Calculated properties

Lu4Te3S2O2 in C2 | PBEsol (remark: doubtful: the cell and its end members may not have kept one structure) | energy of mixing from Lu4Te3S4 and Lu4Te3O4 in the C2/m structure: 127.7 meV/atom